## Al5 Ga1(100) surface (#12), 6.0 Å thick
DFT (PBEsol) results
WF: 4.5 eV

## B3 magnesium telluride, neutral H interstitial (Hᵢ), 32 atoms per supercell
DFT (PBE) results
maximum host-atom displacement: 0.689 Å